Computed values

crystal	symmetry	system	theory	remark	result
O interstitial near the amorphous Al₂O₃/amorphous InGaZnO₄ interface	-	4.1 Å into the amorphous InGaZnO4 from interface 2, bonded to 1 Ga + 1 O + 1 Zn at charge 0, bonded to 1 Al + 2 In + 1 Zn at charge -2	hybrid DFT (HSE06)	one site in one model; includes a wider rearrangement of the stack; not converged with the cell's size; its depth differs with its charge; this method missed its lab check; includes rebonding	ΔQ = (Σ mi ΔR_i²)^½ between charge states 0 and -2 24.6 amu^½ Å
aluminium nitride	P6₃mc	cleavage on the (10-14) plane, wz, cut across an interplanar spacing of 0.38 Å, Al outermost on each side	DFT (r2SCAN)	on a k-mesh that may miss the band edges	computed band gap at a rigid opening of 1.4 Å 0.09 eV; computed band gap at a rigid opening of 1.9 Å 0.35 eV; computed band gap at a rigid opening of 2.6 Å 0.06 eV; computed band gap at a rigid opening of 3.6 Å 0.00 eV
amorphous indium gallium zinc oxide with an atomic ratio of In:Ga:Zn = 1:1:2	-	O atom (bonded to 1 Ga and 2 Zn; 3.21 Å from the defect) at interstitial H (charge -1; as H on metal; nearest metals Ga at 1.6 Å, In at 2.2 Å, Zn at 2.6 Å, Zn at 2.7 Å and Ga at 3.6 Å)	HSE06 on r²SCAN geometries	such values missed their lab check; a learned potential made the glass; usually not the lowest form at this charge; includes a lasting rearrangement of the glass	C_Q(¹⁷O) 4.76 MHz
clean Cu(111) surface	-	surface Cu atom (bonded to 9 Cu, and to Ta of the adsorbate; 0.1 Å below the adsorbate-free surface's top heavy atom) beside the adsorbed product of the step TaCl5 → TaCl4* + Cl*, surface coverage 1.14 nm⁻²	PBEsol ΔSCF on r²SCAN+rVV10 geometries	its lab check passed, but had no case like this; the product may have lower forms	Cu 2p3/2 core-level binding energy (CLBE, Fermi-level reference, aligned to one measured peak) 933.22 eV; ΔBE(Cu 2p3/2) vs. the substrate peak 0.41 eV